adsorbed cyclo[C(C(C)(CH<sub>2</sub>))CH(O)CC(C)CHCH] on the Ru(0001) surface
functional: rev-vdW-DF2
remark: this method missed its lab check
formation energy (against CH4(g), H2O(g) and H2(g)): 11.16 eV

oxygen vacancy near the a-SiO<sub>2</sub>/a-InGaZnO<sub>4</sub> interface, 1.3 Å into the amorphous InGaZnO4 from interface 1, at a site bonded to 1 Ga + 2 In, Fermi level at the VBM of amorphous InGaZnO4, against O2 molecules
functional: DFT (r2SCAN)
remark: one site in one model; not converged with the cell's size; not checked against measurements
formation energy (charge 0): 3.69 eV

amorphous InGaZnO_x (In/Ga/Zn molar ratio 2/3/1), In atom (neighbours O at 2.10, 2.16, 2.20 and 2.32 Å; nearest metal Ga at 3.02 Å; 2.14 Å from the defect) with the most spin in its sphere at an O vacancy (charge +1; the missing O was bonded to 1 In, 1 Ga and 1 Zn; nearest metals Ga at 1.7 Å, Zn at 2.0 Å, In at 2.1 Å, In at 3.2 Å and Zn at 3.5 Å)
functional: HSE06 on r2SCAN geometries
remark: not checked against measurements; a learned potential made the glass; this method's Ga and In couplings were 30 to 70% too small in two measured radicals; the isotropic part lacks core polarization; this form is never the stable one in HSE06
isotropic ¹¹⁵In hyperfine coupling: 5731 MHz
principal ¹¹⁵In hyperfine value (smallest in size): 5626 MHz
principal ¹¹⁵In hyperfine value (middle in size): 5628 MHz
principal ¹¹⁵In hyperfine value (largest in size): 5938 MHz

Cu_i in amorphous La<sub>2</sub>O<sub>3</sub>, charge +1, mean over cells
functional: DD-PBE0 on r2SCAN geometries
remark: not checked against measurements; a learned potential made the glass; a lower path may be missing
barrier to migrate 10 Å from its lowest site: 2.50 eV

monoclinic HfO<sub>2</sub>, Si<sub>Hf</sub>-H<sub>i</sub> complex, charge -1, atom: O with 1 Si at 1.63 Å and 2 Hf at 2.10 to 2.20 Å, 1.6 Å from the defect
functional: r2SCAN ΔSCF
remark: such values missed their lab check
core-level O 1s binding-energy shift (relative to the same site in the perfect crystal): 0.96 eV
core-level O 1s binding-energy shift (relative to the mean over O's sites in the perfect crystal): 0.71 eV
initial-state part of the O 1s shift (relative to the same site in the perfect crystal): 0.46 eV
final-state (screening) part of the O 1s shift (relative to the same site in the perfect crystal): 0.50 eV

amorphous InGaZnO<sub>4</sub> generated with a cooling rate of 270 K/ps, Ga atom (with a share of the trapped electrons; neighbours O at 1.86, 1.91 and 2.17 Å; nearest metal Ga at 2.53 Å; 2.53 Å from the defect) at interstitial H (charge -1; as a hydroxyl; nearest metals Zn at 2.4 Å, Zn at 2.5 Å, Ga at 2.5 Å, Zn at 2.9 Å and Zn at 3.1 Å)
functional: DFT (r2SCAN)
remark: such values missed their lab check; a learned potential made the glass; metals trap two of the electrons, and in HSE06 such forms are almost never as stable as charge +1
quadrupole coupling C_Q of ⁷¹Ga: 36.7 MHz
field-gradient asymmetry η: 0.80

the Σ3 (11 11 -4)/(1 1 16)[1-10] asymmetric tilt grain boundary in bcc Mo
functional: PBEsol + Landauer transport
remark: the same calculation in r2SCAN missed its lab check
specific resistance: 0.883 fΩ m²
mean electron reflection probability (incident from the (11 11 -4) grain): 51.5 %
mean electron reflection probability (incident from the (1 1 16) grain): 53.4 %
Landauer conductance per area: 0.5941 ×10¹⁵ S/m²

the reaction CH2N* → HCN* + H* on Si-terminated HfSi(210) (axes b < c < a)
functional: harmonic transition-state theory on optB88-vdW//rev-vdW-DF2
remark: the same calculation in rev-vdW-DF2 missed its lab check on barriers
log10 of the forward rate constant in s⁻¹ (200 °C): 2.0
log10 of the forward rate constant in s⁻¹ (300 °C): 4.0
log10 of the forward rate constant in s⁻¹ (400 °C): 5.4
log10 of the backward rate constant in s⁻¹ (300 °C, per site at unit coverages): 9.2

a free-standing (101) film of 4 cation layers cut from anatase (I41/amd) TiO2, 2×1 cell, with 2 × (O added as a peroxide) on each face per 39 Å² cell
functional: r2SCAN on r2SCAN+rVV10 geometries
remark: not checked against measurements; these methods wrongly put other TiO2 phases below rutile
energy relative to the bulk rutile (P42/mnm) phase and free O2 at 0 K: 347.2 meV per cation
energy of the crystal that it was cut from relative to the bulk rutile (P42/mnm) phase: -42.5 meV per cation

amorphous AlF3, reaction AlCl2* + F* → Al vacancy + AlFCl2(g) at a top Al atom (originally bonded to 5 F), 1.39 nm² cell
functional: rev-vdW-DF2//r2SCAN+rVV10
remark: not checked against measurements; one site of one small amorphous model
desorption energy of the etch product: 3.40 eV

gas-phase reaction BMe2(OEt) → BHMe2 + MeCHO
functional: PBE0-D3(BJ)
remark: not checked against measurements
reaction enthalpy at 298 K: 212.0 kJ/mol
reaction entropy at 298 K and 1 bar: 177 J/(mol K)

Si0.5Ge0.5(100)-(2×1), with one H on each dimer atom, etch step Cl2(g) → Cl (on a further Si) + Cl (on a further Si), with the surface's Ge-Si and Ge-Si parted (the first reaction of Cl2 near the Ge-Ge back bond of (*Ge)2(*SiH)GeH), 1.22 nm² cell
functional: rev-vdW-DF2//r2SCAN+rVV10
remark: r2SCAN+rVV10 missed its lab check on barriers; a lower path may exist; another bond may react more easily; its electronic state is in doubt; one random arrangement of the alloy; the path was followed in a higher electronic state
overall barrier (largest rise from any state to a later one): 0.53 eV

loss of NiPr<sub>2</sub> from AlH<sub>2</sub>(NiPr<sub>2</sub>) to give AlH<sub>2</sub> in the gas phase
functional: r2SCAN-D4//ωB97X-D3(BJ)
remark: not checked against measurements
bond dissociation energy at 0 K: 3.67 eV

CH<sub>3</sub>O* on Ni/Si-terminated NiSi(111)
functional: r2SCAN+rVV10//rev-vdW-DF2
remark: the same calculation in rev-vdW-DF2 missed its lab check
formation energy (against CH4(g), H2O(g) and H2(g)): -0.44 eV

aqueous Si-O scission with F⁻ as the etching species (Si(OH)F<sub>2</sub>-OSi(OH)<sub>3</sub> cluster for SiO<sub>2</sub>), 3 further explicit waters, etchant at 1 mol/L, associative path
functional: B3LYP-D4/C-PCM
remark: this method missed its lab check
Gibbs energy rise at 25 °C (between the two points that set ωB97M-V's barrier): 74.7 kJ/mol

second intermediate in Si–O bond cleavage of Si(OSiH<sub>3</sub>)F<sub>2</sub>-OSiH<sub>3</sub> (SiO<sub>2</sub> cluster model) by NH<sub>3</sub> in water, 3 further explicit waters, etchant at 1 mol/L, associative path; at this point: adduct
functional: B3LYP-D4/C-PCM
Si-O distance (bond to the leaving group): 1.731 Å
Si-N distance (new bond): 1.943 Å
angle between the new bond and the bond to the leaving group: 175 degrees

beta-N<sub>4</sub>Si<sub>3</sub>, Pt<sub>Si</sub>, in its lowest form at each charge
functional: DD-r2SCAN
remark: not checked against measurements
transition level above valence band (+1/0): 1.34 eV
pressure coefficient of the transition level's height above the valence band (+1/0): 0 meV/GPa
pressure coefficient of the transition level's depth below the conduction band (+1/0): 14 meV/GPa

stack of α-In2Se3-type Ga2Se3 (fourfold side down), α-In2Se3-type Ga2Se3 (fourfold side down) and α-In2Se3-type Ga2Se3 (fourfold side up) (bottom to top) in AbBcA BaAcB AcBbA stacking, sites lettered from the bottom, anions in capitals
functional: optB86b-vdW
remark: not checked against measurements; rough, as the gap is nearly or fully closed
spacing between the facing atomic planes of layers 1 and 2 (from the bottom): 3.160 Å
spacing between the facing atomic planes of layers 2 and 3 (from the bottom): 3.034 Å

amorphous indium gallium zinc oxide (In:Ga:Zn = 3:2:1 in atomic ratio) with interstitial hydrogen, mean over sites
functional: DFT (r2SCAN)
remark: a learned potential made the glass; not checked against measurements; the RPA puts such levels lower in energy; some of its traps are shallow in r2SCAN, and may ionise in a larger cell
transition level below conduction band (+1/-1): -0.96 eV
transition level below conduction band (+1/-1, after any downhill hop at each charge): -0.97 eV

amorphous indium gallium zinc oxide (In:Ga:Zn = 2:1:1 in atomic ratio) with interstitial oxygen, at a site where it rests at charge 0 as a peroxide ion, with O bonded to Ga at 2.09 Å, In at 2.29 Å, and O bonded to In at 2.18 Å, In at 2.19 Å
functional: DD-PBE0
remark: a learned potential made the glass; not checked against measurements, and a related check on crystals missed; a single hole may be bound too weakly; one site in one model
transition level below conduction band (0/-1): 0.89 eV
transition level below conduction band (-1/-2): 1.47 eV
transition level above valence band (0/-1): 2.32 eV
transition level above valence band (-1/-2): 1.73 eV

Al<sub>3</sub>Y (space group P6<sub>3</sub>/mmc), V_Al-V_Y divacancy
functional: DFT (r2SCAN)
remark: this method missed its lab check on diffusion in compounds; a lower path may exist
migration barrier (in the basal plane): 2.45 eV
activation energy of diffusion, formation plus migration (in the basal plane, stoichiometric crystal at 300 °C): 5.74 eV
migration barrier counted from the lowest metastable state on its path (in the basal plane): 2.38 eV
migration barrier (along c): 1.76 eV
activation energy of diffusion, formation plus migration (along c, stoichiometric crystal at 300 °C): 5.04 eV
migration barrier counted from the lowest metastable state on its path (along c): 1.69 eV

anation of aqueous [BF<sub>3</sub>(H<sub>2</sub>O)] by F⁻ to give [BF<sub>4</sub>]⁻ and H<sub>2</sub>O
functional: r2SCAN-D4/SMD//B3LYP-D4 with 12 explicit outer waters
remark: the same calculation in ωB97M-V/SMD missed its lab check; the method's mean absolute error on like measurements is 1.9 log units
log10 of the binding constant at 25 °C: 2.2

aqueous [Ni(C4H2O4)(H2O)5], octahedral, triplet, ligand bound by 1 carboxyl O; ligand, in any protonation state: maleate
functional: B3LYP-D4/C-PCM with no outer waters
highest harmonic wavenumber: 3824 cm-1

the reaction SiH2Cl* → SiHCl* + H* on Si-terminated NiSi2(111)
functional: optB88-vdW//rev-vdW-DF2
remark: the same calculation in rev-vdW-DF2 missed its lab check
activation barrier from the adsorbed reactant: 0.80 eV

wz-AlN:Mg,Hf with 8.33% Mg and 8.33% Hf as percentages of all cation sites, (0001) film at +2% biaxial strain, one quasi-random Al40Mg4Hf4N48 cell, single domain
functional: DFT (LDA)
remark: not checked against measurements
elastic constant C11: 322 GPa
elastic constant C12: 124 GPa
elastic constant C13: 120 GPa
elastic constant C33: 229 GPa
elastic constant C44: 115 GPa

a parallel bilayer of MoS2 in AbA BcB stacking, at +1% biaxial strain, sites lettered from the bottom, anions in capitals
functional: HSE06 on r2SCAN+rVV10 geometries
remark: not checked against measurements
valence band maximum relative to the vacuum above (at Γ): -5.915 eV
share of the valence band maximum on layer 1 from the bottom: 47 %
share of the valence band maximum on layer 2 from the bottom: 53 %
conduction band minimum relative to the vacuum above (at K): -4.454 eV
share of the conduction band minimum on layer 1 from the bottom: 100 %
share of the conduction band minimum on layer 2 from the bottom: 0.00 %

N_O in amorphous In-Ga-Zn-O (In:Ga:Zn = 3:1:2), charge +1, as N bonded to an O, with O bonded to Zn at 1.94 Å, In at 2.23 Å, and N bonded to Ga at 1.90 Å, In at 2.26 Å, In at 2.40 Å
functional: DFT (r2SCAN)
remark: a learned potential made the glass
O-N bond length: 1.531 Å
highest harmonic wavenumber of the defect's atoms, with the host held: 756 cm-1
Bader charge of that O: -0.90 e
Bader charge of that N: -0.89 e

Al<sub>3</sub>Ru<sub>2</sub> (space group I4/mmm), O<sub>i</sub> migration, in the fastest direction, within the (001) plane
functional: r2SCAN+rVV10 + harmonic transition-state theory on rescaled r2SCAN geometries and vibrations
remark: not checked against measurements
log10 of the diffusivity in m²/s (100 °C): -10.9
log10 of the diffusivity in m²/s (400 °C): -8.9
log10 of the diffusivity in m²/s (800 °C): -8.0
activation energy of diffusion (Arrhenius slope at 400 °C): 0.32 eV
log10 of the diffusion prefactor D0 in m²/s (400 °C): -6.5

model Ru native oxide: disordered RuO<sub>2</sub> overlayer on Ru(0001), 3.8 OH per nm², reaction pyridine → C5H5N* (in which its C bonds to the surface's O), 1.57 nm² cell
functional: r2SCAN+rVV10
remark: not checked against measurements; one patch of a glass that a learned potential made
reaction energy (from the separated reactants to the adsorbed products): -0.39 eV

reaction C<sub>2</sub>H<sub>5</sub>* → CH<sub>3</sub>* + CH<sub>2</sub>* on Ru/Si-terminated CsCl-type RuSi(110)
functional: r2SCAN+rVV10//rev-vdW-DF2
remark: not checked against measurements
reaction energy (each species adsorbed separately): 0.60 eV

interstitial H near the GeO<sub>2</sub>/Ge(001) interface, 2.4 Å into the amorphous GeO2 from interface 1, bonded to 1 O at charge +1, bonded to 1 O at charge -1
functional: HISS
remark: one site in one model; the H stays a proton, with its electrons on the stack's own atoms; its depth differs with its charge; the same calculation in HSE06 missed its lab check
effective correlation energy U (charge 0): 0.25 eV

the gas-phase dissociative electron attachment e⁻ + Ir(iPr-amd)(CO)2 → Ir(iPr-amd)(CO)⁻ + CO, iPr-amd: N,N'-diisopropylacetamidinato
functional: PBE0-D3(BJ)//ωB97X-D3(BJ)
remark: not checked against measurements
thermochemical threshold energy at 0 K: 1.83 eV